First-principles data

Task: estimate the HSE06 on r2SCAN geometries result for an O atom (bonded to 1 In and 2 Ga; 2.78 Å from the defect) at an O vacancy (charge +2; the missing O was bonded to 1 In, 1 Ga and 1 Zn; nearest metals Ga at 1.7 Å, Zn at 2.4 Å, In at 2.9 Å, Zn at 3.1 Å and In at 3.6 Å) in a-InGaZnO4 cooled at a rate of 270 × 10¹² K/s (remark: such values missed their lab check; a learned potential made the glass; the structure isn't a minimum in HSE06).
Answer: quadrupole coupling C_Q of ¹⁷O 4.87 MHz